Mn₄Rh₃Pd₂Cd₃ [P4/mmm] | r2SCAN | enthalpy of formation -0.37 eV atom⁻¹
GaTiF₇ [P3₁21] | r2SCAN | enthalpy of formation -3.28 eV atom⁻¹
HfMoSi₂ [Pbam] | r2SCAN | enthalpy of formation -0.59 eV atom⁻¹
Ba₂SF₂ [P-3m1] | r2SCAN | enthalpy of formation -3.46 eV atom⁻¹
La16CoTe15 [Im-3m] | r²SCAN+rVV10 | enthalpy of formation -1.72 eV atom⁻¹
Er2Pt9Ga3 [Cmcm] | r2SCAN | enthalpy of formation -0.95 eV atom⁻¹
KCu2TaS4 [Ama2] | r2SCAN | enthalpy of formation -1.01 eV atom⁻¹
InGa₂Sb₃ [Cc] | r²SCAN+rVV10 | enthalpy of formation -0.20 eV atom⁻¹
Sc₁₇Ti₄Ta₄C₂₁ [P-1] | r2SCAN | enthalpy of formation -0.72 eV atom⁻¹
Ni5Co3O8 [Im-3m] | r²SCAN+U | enthalpy of formation -1.23 eV atom⁻¹
ZnSe [P-3m1] | r2SCAN | enthalpy of formation -0.66 eV atom⁻¹; vs measured: ZnSe (F-43m): formation enthalpy = -0.846 eV/atom
Sc₁₂Co₂OsSnSi₂ [Immm] | r2SCAN | enthalpy of formation -0.52 eV atom⁻¹
Zr₅Si₃ [I4/mcm] | r2SCAN | enthalpy of formation -0.82 eV atom⁻¹; vs measured: Zr5Si3 (hexagonal, P63/mcm): formation enthalpy = -147 kcal/mol, or -0.797 eV/atom
NdNiAl [P-62m] | r2SCAN | enthalpy of formation -0.51 eV atom⁻¹
ordered Hf₀.₅Zr₀.₅Se₂ [P2/m] | rev-vdW-DF2 | enthalpy of formation -1.35 eV atom⁻¹
Ga₂OSe₂ [R-3m] | rev-vdW-DF2 | enthalpy of formation -0.91 eV atom⁻¹
InGa3Sb4 [P-43m] | r²SCAN+rVV10 | enthalpy of formation -0.19 eV atom⁻¹
LiZn2BO4 [I-4] | r2SCAN | enthalpy of formation -2.05 eV atom⁻¹
Ti6GaC5Sb [P-3m1] | r2SCAN | enthalpy of formation -0.86 eV atom⁻¹
CsCeZnSe2S [Cmcm] | r2SCAN | enthalpy of formation -1.69 eV atom⁻¹
CuScSi₂O₆ [C2/c] | HSE06 | enthalpy of formation -2.72 eV atom⁻¹
ZnMoN₂ [P6₃mc] | r²SCANh | enthalpy of formation -0.42 eV atom⁻¹
IrPd₆Pt₁₈Cu₇ [R32] | r2SCAN | enthalpy of formation -0.08 eV atom⁻¹
corundum-type Mg₄Ta₂O₉ | r2SCAN | enthalpy of formation -3.11 eV atom⁻¹
olivine-type Mg₂SiS₄ | r2SCAN | enthalpy of formation -1.33 eV atom⁻¹
Hf₅MoN₆ [C2/m] | r2SCAN | enthalpy of formation -1.64 eV atom⁻¹
HfSi₃S₈ [P2₁] | r²SCAN+rVV10 | enthalpy of formation -0.99 eV atom⁻¹
Pd₂CuAs₆ [Pca2₁] | r2SCAN | enthalpy of formation -0.19 eV atom⁻¹
CsCuSnS₃ [P2₁/m] | r²SCAN+rVV10 | enthalpy of formation -0.73 eV atom⁻¹
LiPb₃SiSe₄I₃ [P6₃] | HSE06 | enthalpy of formation -0.74 eV atom⁻¹
Mg₃Cr₂O₈ [Cmce] | r²SCAN+U | enthalpy of formation -2.37 eV atom⁻¹
KZnAs [P4/nmm] | r²SCAN+rVV10 | enthalpy of formation -0.56 eV atom⁻¹